According to r²SCAN+rVV10, orthorhombic Cd1 Cs2 P2 Zn1 (Ibam) has an EFG tensor eigenvalue V$_{zz}$ for Zn of 0.58 ×10²¹ V/m², an EFG asymmetry (Zn) of 0.14, a Zn NQCC (absolute value) of 1.71 MHz, a highest NQR transition frequency for Zn of 0.510 MHz, an EFG tensor eigenvalue V$_{zz}$ for P of -1.39 ×10²¹ V/m² and an EFG asymmetry (P) of 0.79. According to r2SCAN, orthorhombic Ag5 Ba2 Pt5 (Pmmm) has a plasma frequency ω$_p$ of 3.80 eV, an rms Fermi velocity ⟨v_F²⟩^(1/2) of 6.13 ×10⁵ m/s, a ρ$_{0λ}$ product of 21.8 ×10⁻¹⁶ Ω m², a ħω_p,min of 3.47 eV, a maximum plasma energy ħω_p of 4.08 eV and a ρλ product along the best axis of 21.3 ×10⁻¹⁶ Ω m².